Computed values

CrAt3 [R-3]
functional: HSE06+D3
heat of formation: -0.49 eV/atom

Bi8S3 [R-3m]
functional: r2SCAN+rVV10
heat of formation: -0.17 eV/atom

RaV2F6 [P6_3/mmc]
functional: r2SCAN+U
heat of formation: -3.31 eV/atom

K2Co(CO3)2 [I-42d]
functional: r2SCAN+rVV10
heat of formation: -1.63 eV/atom